{"formula": "InBN2", "sg": "No. 115", "case": "+0.5% (110) biaxial strain", "xc": "GGA-PBEsol", "theoretical energy gap [eV]": 0.71}
{"formula": "In3P2As", "sg": "No. 119", "xc": "GGA-PBEsol", "remark": "without LO-TO splitting", "ω_max(Γ) [1/cm]": 315}
{"formula": "Na", "sg": "Im-3m", "case": "at 2 GPa", "xc": "GGA-PBEsol", "resistivity ρ at 300 K [μΩ-cm]": 1.8, "measured": "Na (Im-3m) at ambient pressure: resistivity = 4.69 μΩ cm (298 K, conductivity)"}
{"formula": "Be2C (beryllium carbide)", "sg": "No. 225", "case": "-1.6% (001) biaxial strain", "xc": "GW (G0W0@PBE)", "theoretical energy gap [eV]": 1.87}